Task: estimate the DFT-HSE06 result for ordered Hg0.2Zn0.5Cd0.3S0.2Te0.8 (space group P1).
Answer: calculated band gap 1.52 eV

Task: estimate the DFT-PBEsol result for gallium at the indium position (next to 3 Bi, 6 In and 3 Sn) in In3SnBi (space group C2/m) (site fraction 1/18) (remark: doubtful: the k-mesh, or the interpolation on it, may be too coarse).
Answer: lattice constant a 10.73 Å, lattice constant b 4.623 Å and lattice constant c 10.82 Å

Task: estimate the DFT-r2SCAN result for Bi substituting for Hg in HgZnSe2 (space group I-42d) (1 in 10).
Answer: lattice constant a 5.995 Å, lattice constant c 11.76 Å, mean distance from the doped site to its 4 nearest neighbours 2.838 Å and change in volume per atom 2.240 %

Task: estimate the DFT-HSE06 result for yttrium at the barium position in Ba3Sr3As4P2 (space group P-62m) (site fraction 1/9).
Answer: calculated widest gap near the Fermi level 0.682 eV and calculated gap between filled and empty levels 0.000 eV

Task: estimate the DFT-PBEsol result for the (110) facet of ordered FeGe0.5Si0.5 (space group P4/mmm) (thickness t = 7.9 Å).
Answer: work function 4.86 eV

Task: estimate the PBEsol+DMFT result for the (100) facet of KSmPdO3 (space group C2/m) (thickness t = 6.3 Å).
Answer: largest lasting moment of a d shell in the paramagnet 0.000 μB and largest instantaneous moment of a d shell 0.859 μB

Q: What does DFT-PBEsol give for ZrMnRh2 (space group P4/mmm) (remark: not the ground state)?
A: The density of states within about 0.4 eV of the Fermi level is 0.562 states/eV per atom, the spin polarisation near the Fermi level is -3.47 % and the largest spin moment on one atom is 3.821 μB.

Q: What does DFT-r2SCAN give for a neutral Hf vacancy (site 2 of 4) in Hf4NbCN4 (space group R3m) (30-atom cell, from the pure elements)?
A: The formation energy is 3.29 eV.

Task: estimate the BEEF-vdW result for a neutral nitrogen monovacancy (site 7 of 8) in ordered In0.625Ga0.25Al0.125N (space group P3m1) (pure-element reservoirs, 48-atom supercell) (remark: doubtful: it includes the strain energy of another functional's geometry).
Answer: formation energy 1.00 eV

Task: estimate the r2SCAN+SOC result for the (100) facet of Cu2CdSiS4 (space group I-42m) (thickness t = 8.1 Å).
Answer: surface energy 0.94 J/m2

Q: What does DFT-r2SCAN give for a (100) film of NiSiSe (about 8 Å thick, with S for the outermost Se) (remark: doubtful: the gap is so narrow that the bands may be crossed or inverted)?
A: The calculated smallest direct gap is 0.176 eV.

Q: What does DFT-r2SCAN give for BaFeP (space group P4/nmm)?
A: The formation energy is -0.67 eV/atom.